DFT results

compound & symmetry & system & method & remark & result \\
\hline
AuBr & P42/ncm & Pt substituting for Au, 25% Pt & rev-vdW-DF2 & - & lattice constant a 4.007 angstrom; lattice constant c 13.04 angstrom; average distance from the dopant site to its 2 nearest neighbors 2.435 angstrom; relative change in volume per atom -5.011 % \\
GaAl3P3As & No. 160 & (11-20) facet, film thickness 9.7 Å & DFT-PBEsol & doubtful: it includes the strain energy of another functional's geometry & surface energy σ 0.91 J/m^2 \\
hafnium titanate (HfTiO4) & No. 12 & (001) facet, film thickness 12.9 Å & CHGNet 0.3.0+D3(BJ) (machine-learned potential) & - & surface energy σ 0.68 J/m^2 \\
CsTaTe3 & No. 194 & (10-10) facet, film thickness 20.7 Å & PET-OMat-S (machine-learned potential) & - & surface energy σ 0.04 J/m^2 \\
rocksalt lutetium nitride & - & (001) facet, film thickness 14.1 Å & DFT-PBEsol & - & CBM depth below vacuum 3.33 eV \\
Se5S & No. 5 & neutral Se vacancy (site 3 of 3), Se-rich case, periodic cell with 36 atoms & r2SCAN+rVV10 & doubtful: it includes the strain energy of another functional's geometry & formation energy E_f 1.23 eV \\
MgZnO2 & R-3m & (11-20) surface, 7.5 Å film & DFT-PBEsol & - & CBM depth below vacuum 3.81 eV \\
diamond cubic silicon & No. 227 & (111) facet, 15.8-Å-thick slab passivated with hydrogen & AM05 & - & CBM depth below vacuum 3.79 eV \\
TaNbO5 & Pmm2 & Zr substituting for Ta (7-fold site), 1 in 4 & DFT-PBE & doubtful & cell spin magnetic moment 0.064 Bohr magnetons; maximum local spin moment 0.007 Bohr magnetons \\
WMoTe4 & P-6m2 & neutral Te vacancy (next to 3 W), 24-atom cell, from the pure elements & rev-vdW-DF2 & doubtful & formation energy E_f 2.84 eV \\
TiCuAl4 & P4/nmm & (100) surface, 4.0 Å film & DFT (LDA) & - & calculated energy band gap 0.00 eV \\
Sn2SSe & No. 11 & two-dimensional structure, N = 2 layers & r2SCAN+rVV10 & - & ionization potential 4.51 eV \\
SnGe3Si2N8 & R3m & neutral Ge vacancy, 28-atom cell, from the pure elements & PET-OMat-S (machine-learned potential) & - & formation energy E_f 6.75 eV \\
CuPt-ordered InGaAs2 & - & C-for-As substitution (next to 1 Ga and 3 In), 1/14 substitution & DFT-PBEsol & - & ΔE_sub 2.51 eV \\
Cs2CrFeCl6 & No. 12 & - & SevenNet-l3i5 (machine-learned potential) & - & enthalpy of formation -1.37 eV/atom \\
In2AlP3 & No. 119 & (100) facet, film thickness 6.1 Å & PW91 & doubtful: it includes the strain energy of another functional's geometry & surface energy σ 0.76 J/m^2 \\
AlCu & No. 123 & - & WC & - & (ρλ)_c 6.047 10⁻¹⁶ Ω m² \\
WMoO4 & Cm & sheet, 2 layers & DFT-PBE & - & CBM depth below vacuum 5.41 eV \\
zincblende SiGe & - & (110) facet, 9.9-Å-thick slab passivated with hydrogen & DFT (LDA) & - & ionization potential 4.37 eV \\
NiAg3 & P4/mmm & (110) surface, 8.0 Å film & DFT-PBEsol & - & mean nearest-neighbour distance 2.610 angstrom; geometric slab thickness excluding atomic radii 6.146 angstrom; shortest interatomic contact 2.482 angstrom \\
In2AlAs3 & No. 119 & (100) facet, film thickness 6.3 Å & DFT-r2SCAN & - & mean nearest-neighbour distance 2.549 angstrom; geometric slab thickness excluding atomic radii 4.821 angstrom; shortest interatomic contact 2.446 angstrom \\
Zn2SSe & No. 160 & (11-20) facet, film thickness 5.8 Å & DFT (LDA) & - & CBM depth below vacuum 3.61 eV \\
Pb2Ti2P3F3 & P2/m & C substituting for P (site 1 of 2), 1 in 9 & optB88-vdW & - & average DOS within approximately ±0.4 eV of the Fermi level 0.416 states/eV per atom \\
Hg2SSe & No. 156 & Al-for-Hg substitution (site 3 of 6), 1/18 substitution & DFT-PBEsol & - & lattice constant a 4.252 angstrom; lattice constant c 20.71 angstrom; average distance from the dopant site to its 4 nearest neighbors 2.311 angstrom; relative change in volume per atom -0.802 % \\